Calculated properties

CaC2N2S2 in No. 15; HSE06 hybrid DFT (remark: doubtful); hole effective mass (harmonic mean over directions) 1.229 m_e